{"formula": "Mg2HgZn5Se8", "sg": "No. 156", "case": "under uniaxial strain of +3% in the [11-20] direction", "xc": "DFT (PBEsol)", "lowest optical phonon frequency at Γ (imaginary shown as negative) [1/cm]": 15.74}
{"formula": "Ga4AlAsP4", "sg": "No. 160", "xc": "DFT (r2SCAN)", "lowest optical phonon frequency at Γ (imaginary shown as negative) [1/cm]": 53.71, "isotropic average of the lattice thermal conductivity tensor at 300 K [W/m-K]": 37.43, "lattice thermal conductivity κ⊥ (normal to c) at 300 K [W/m-K]": 43.82, "directionally averaged lattice thermal conductivity at 300 K without isotope scattering [W/m-K]": 38.51}
{"formula": "Ge2SnS3Se3", "sg": "P3m1", "xc": "rVV10", "lowest optical phonon frequency at Γ (imaginary shown as negative) [1/cm]": 20.68}
{"formula": "chromium disilicide", "sg": "No. 139", "xc": "SevenNet-0 (machine-learned potential)", "lowest optical phonon frequency at Γ (imaginary shown as negative) [1/cm]": 232.9}
{"formula": "W2Ir3Zn", "sg": "No. 123", "xc": "PET-OMat-S (machine-learned potential)", "lowest optical phonon frequency at Γ (imaginary shown as negative) [1/cm]": 69.87}
{"formula": "GdCuO2", "sg": "No. 194", "xc": "MACE-MPA-0 (machine-learned potential)", "lowest optical phonon frequency at Γ (imaginary shown as negative) [1/cm]": 32.35}
{"formula": "CuTa2Sb3", "sg": "No. 115", "case": "cell parameters taken from CuZr2Sb3", "xc": "hybrid DFT (HSE06)", "lowest optical phonon frequency at Γ (imaginary shown as negative) [1/cm]": 77.13}
{"formula": "Rb3TeF", "sg": "Pm-3m", "case": "+3% biaxial strain in the (001) plane, other dimensions held", "xc": "DFT (LDA)", "lowest optical phonon frequency at Γ (imaginary shown as negative) [1/cm]": 43.84}
{"formula": "ordered Sr0.25Ca0.75O", "sg": "No. 221", "xc": "PBEsol+D3(BJ)", "lowest optical phonon frequency at Γ (imaginary shown as negative) [1/cm]": 149.2, "average high-frequency dielectric constant": 3.882, "isotropically averaged refractive index n(λ → ∞)": 1.970, "extraordinary minus ordinary refractive index": 0.000}
{"formula": "K2CdGeO4", "sg": "I-4", "xc": "r2SCAN+D3(BJ)", "lowest optical phonon frequency at Γ (imaginary shown as negative) [1/cm]": 82.30, "average high-frequency dielectric constant": 3.047, "isotropically averaged refractive index n(λ → ∞)": 1.746, "extraordinary minus ordinary refractive index": -0.041}
{"formula": "Sr2Ca2AsS2Cl", "sg": "No. 44", "xc": "DFT (PBEsol)", "lowest optical phonon frequency at Γ (imaginary shown as negative) [1/cm]": 82.43}
{"formula": "Mg4IrCu", "sg": "No. 97", "case": "under an applied pressure of 5 GPa", "xc": "DFT (r2SCAN)", "lowest optical phonon frequency at Γ (imaginary shown as negative) [1/cm]": 109.7}
{"formula": "B2Cl3I3", "sg": "Pm", "case": "at 3 GPa", "xc": "rVV10", "lowest optical phonon frequency at Γ (imaginary shown as negative) [1/cm]": 38.68}
{"formula": "Cs3SeO4H", "sg": "No. 215", "xc": "SG4", "lowest optical phonon frequency at Γ (imaginary shown as negative) [1/cm]": 27.92, "average high-frequency dielectric constant": 2.736, "isotropically averaged refractive index n(λ → ∞)": 1.654, "extraordinary minus ordinary refractive index": 0.000}
{"formula": "AlNiF6", "sg": "No. 148", "xc": "DFT (PBEsol)", "lowest optical phonon frequency at Γ (imaginary shown as negative) [1/cm]": 126.8}
{"formula": "Sr2CaSnTe2Se2", "sg": "No. 10", "case": "[001]–[010] shear strain: +2.4%", "xc": "DFT (r2SCAN)", "lowest optical phonon frequency at Γ (imaginary shown as negative) [1/cm]": -44.49, "average high-frequency dielectric constant": 6.886, "isotropically averaged refractive index n(λ → ∞)": 2.624}
{"formula": "AgLa2", "sg": "No. 123", "xc": "MACE-MPA-0 (machine-learned potential)", "lowest optical phonon frequency at Γ (imaginary shown as negative) [1/cm]": 40.84}
{"formula": "ordered PbGe0.25Sn0.75", "sg": "No. 38", "case": "biaxially strained by -0.8% in the (010) plane", "xc": "DFT (r2SCAN)", "lowest optical phonon frequency at Γ (imaginary shown as negative) [1/cm]": 14.15}
{"formula": "Nb2CuCS2", "sg": "P3m1", "case": "at 5 GPa", "xc": "DFT (r2SCAN)", "lowest optical phonon frequency at Γ (imaginary shown as negative) [1/cm]": 98.25}
{"formula": "CdZn2Se3", "sg": "No. 156", "case": "under an applied pressure of 4.5 GPa", "xc": "Stillinger-Weber (force field)", "lowest optical phonon frequency at Γ (imaginary shown as negative) [1/cm]": 67.43}
{"formula": "YCoAl5", "sg": "P4/mmm", "case": "+1% uniaxial strain along [100]", "xc": "hybrid DFT (HSE06)", "lowest optical phonon frequency at Γ (imaginary shown as negative) [1/cm]": 157.8}
{"formula": "Mg3BN3", "sg": "P63/mmc", "case": "+3% uniaxial strain along [1-100]", "xc": "DFT (r2SCAN)", "lowest optical phonon frequency at Γ (imaginary shown as negative) [1/cm]": 50.58, "average high-frequency dielectric constant": 3.855, "isotropically averaged refractive index n(λ → ∞)": 1.964}
{"formula": "Mg4GaSn", "sg": "P4/mmm", "xc": "PET-OMAD-S (machine-learned potential)", "lowest optical phonon frequency at Γ (imaginary shown as negative) [1/cm]": 80.01}
{"formula": "antiperovskite Sr3SnO", "sg": "Pm-3m", "xc": "optPBE-vdW", "lowest optical phonon frequency at Γ (imaginary shown as negative) [1/cm]": 80.66}